Formula, Symmetry, Functional, Result
orthorhombic Mn₃FeRh₄, No. 47, r2SCAN, mean Bader effective charge QB of Mn 0.82 e; mean Bader effective charge QB of Fe 0.71 e; mean Bader effective charge QB of Rh -0.79 e
tetragonal Mg₂Ga₅, No. 139, r2SCAN, mean Bader effective charge QB of Mg 1.58 e; mean Bader effective charge QB of Ga -0.63 e
rhombohedral BaPdCuSi, No. 160, r2SCAN, mean Bader effective charge QB of Ba 1.23 e; mean Bader effective charge QB of Pd -0.89 e; mean Bader effective charge QB of Cu -0.19 e; mean Bader effective charge QB of Si -0.15 e
triclinic C₁₄H₁₀O₂N₂Cl₂, No. 2, r²SCAN+rVV10, mean Bader effective charge QB of C 0.22 e; mean Bader effective charge QB of H 0.17 e; mean Bader effective charge QB of O -1.25 e; mean Bader effective charge QB of N -0.91 e; mean Bader effective charge QB of Cl -0.24 e
rhombohedral K₆FeF₁₂, No. 148, r²SCAN+U, mean Bader effective charge QB of K 0.90 e; mean Bader effective charge QB of Fe 2.14 e; mean Bader effective charge QB of F -0.63 e
hexagonal Y₃IrAu₂Zn₃, No. 189, r2SCAN, mean Bader effective charge QB of Y 1.73 e; mean Bader effective charge QB of Ir -1.71 e; mean Bader effective charge QB of Au -1.74 e; mean Bader effective charge QB of Zn 0.00 e
orthorhombic Ba₃SiN₃, No. 64, r²SCAN+rVV10, mean Bader effective charge QB of Ba 1.13 e; mean Bader effective charge QB of Si 3.07 e; mean Bader effective charge QB of N -2.15 e
tetragonal LaRu₂As₂, No. 129, r2SCAN, mean Bader effective charge QB of La 1.56 e; mean Bader effective charge QB of Ru -0.39 e; mean Bader effective charge QB of As -0.39 e
tetragonal Sm₉Sb₅O₅, No. 85, r2SCAN, mean Bader effective charge QB of Sm 1.79 e; mean Bader effective charge QB of Sb -1.78 e; mean Bader effective charge QB of O -1.43 e
trigonal Ba₂HgZnO₂Se₂, No. 156, r2SCAN, mean Bader effective charge QB of Ba 1.52 e; mean Bader effective charge QB of Hg 0.50 e; mean Bader effective charge QB of Zn 0.93 e; mean Bader effective charge QB of O -1.33 e; mean Bader effective charge QB of Se -0.91 e
ScCo2Sn, P63/mmc, r2SCAN, mean Bader effective charge QB of Sc 1.47 e; mean Bader effective charge QB of Co -0.61 e; mean Bader effective charge QB of Sn -0.25 e
monoclinic RhZr₂Te₄, No. 12, r²SCAN+rVV10, mean Bader effective charge QB of Rh -0.19 e; mean Bader effective charge QB of Zr 1.60 e; mean Bader effective charge QB of Te -0.75 e
monoclinic K₈O₃Br₂, No. 12, r²SCAN+rVV10, mean Bader effective charge QB of K 0.78 e; mean Bader effective charge QB of O -1.50 e; mean Bader effective charge QB of Br -0.86 e
monoclinic Ba₃In₂Ga₂, No. 12, r2SCAN, mean Bader effective charge QB of Ba 1.17 e; mean Bader effective charge QB of In -1.00 e; mean Bader effective charge QB of Ga -0.74 e
monoclinic Ca₂MgPt₂Ga₃, No. 8, r2SCAN, mean Bader effective charge QB of Ca 1.38 e; mean Bader effective charge QB of Mg 1.43 e; mean Bader effective charge QB of Pt -1.95 e; mean Bader effective charge QB of Ga -0.10 e
trigonal AcPtGeO₆, No. 149, r2SCAN, mean Bader effective charge QB of Pt 1.82 e; mean Bader effective charge QB of Ac 2.43 e; mean Bader effective charge QB of Ge 2.51 e; mean Bader effective charge QB of O -1.13 e
monoclinic C₁₁H₁₈BNO₅, No. 4, r²SCAN+rVV10, mean Bader effective charge QB of C 0.12 e; mean Bader effective charge QB of H 0.23 e; mean Bader effective charge QB of B 2.30 e; mean Bader effective charge QB of O -1.35 e; mean Bader effective charge QB of N -1.10 e
orthorhombic V₁₂ZnGa₃, No. 47, r2SCAN, mean Bader effective charge QB of V 0.39 e; mean Bader effective charge QB of Zn -1.12 e; mean Bader effective charge QB of Ga -1.19 e
LuCoC, P42/mmc, r2SCAN, mean Bader effective charge QB of Lu 1.78 e; mean Bader effective charge QB of Co -0.06 e; mean Bader effective charge QB of C -1.72 e
half-Heusler MnNiSb, No. 216, r2SCAN, mean Bader effective charge QB of Mn 0.78 e; mean Bader effective charge QB of Ni -0.61 e; mean Bader effective charge QB of Sb -0.18 e
triclinic Cu₂MnV₃(PO₄)₆, No. 1, r²SCAN+U, mean Bader effective charge QB of Cu 1.19 e; mean Bader effective charge QB of Mn 1.99 e; mean Bader effective charge QB of V 2.31 e; mean Bader effective charge QB of P 3.90 e; mean Bader effective charge QB of O -1.45 e
rhombohedral Y₂Rh₃Zn, No. 166, r2SCAN, mean Bader effective charge QB of Y 1.59 e; mean Bader effective charge QB of Rh -1.07 e; mean Bader effective charge QB of Zn 0.03 e
monoclinic C₅H₂N₂O₆U, No. 15, r²SCAN+rVV10, mean Bader effective charge QB of U 3.12 e; mean Bader effective charge QB of C 1.12 e; mean Bader effective charge QB of O -1.13 e; mean Bader effective charge QB of N -1.32 e; mean Bader effective charge QB of H 0.37 e
monoclinic Tl₂MnZr₂S₆, No. 12, r²SCAN+rVV10, mean Bader effective charge QB of Tl 0.66 e; mean Bader effective charge QB of Mn 1.29 e; mean Bader effective charge QB of Zr 2.19 e; mean Bader effective charge QB of S -1.17 e
tetragonal V₅Rh₄Pd, No. 123, r2SCAN, mean Bader effective charge QB of V 1.02 e; mean Bader effective charge QB of Rh -1.04 e; mean Bader effective charge QB of Pd -0.93 e
tetragonal Sr₂Ca₂P₂O, No. 139, r2SCAN, mean Bader effective charge QB of Sr 1.44 e; mean Bader effective charge QB of Ca 1.43 e; mean Bader effective charge QB of P -2.11 e; mean Bader effective charge QB of O -1.53 e
Ba3Sr4O7, Immm, r2SCAN, mean Bader effective charge QB of Ba 1.46 e; mean Bader effective charge QB of Sr 1.55 e; mean Bader effective charge QB of O -1.51 e
K2PuAl2Sb4, C2/m, r²SCAN+rVV10, mean Bader effective charge QB of K 0.78 e; mean Bader effective charge QB of Pu 1.38 e; mean Bader effective charge QB of Al 1.63 e; mean Bader effective charge QB of Sb -1.55 e
tetragonal UTc₂Cu, No. 123, r2SCAN, mean Bader effective charge QB of U 0.90 e; mean Bader effective charge QB of Tc -0.29 e; mean Bader effective charge QB of Cu -0.33 e
orthorhombic RbBCl₃, No. 58, r²SCAN+rVV10, mean Bader effective charge QB of Rb 0.88 e; mean Bader effective charge QB of B 1.35 e; mean Bader effective charge QB of Cl -0.74 e
orthorhombic Hf₃TiIn₄, No. 53, r2SCAN, mean Bader effective charge QB of Hf 0.68 e; mean Bader effective charge QB of Ti 0.79 e; mean Bader effective charge QB of In -0.71 e
monoclinic BiTcO₄F, No. 12, r2SCAN, mean Bader effective charge QB of Bi 2.19 e; mean Bader effective charge QB of Tc 2.41 e; mean Bader effective charge QB of O -0.96 e; mean Bader effective charge QB of F -0.75 e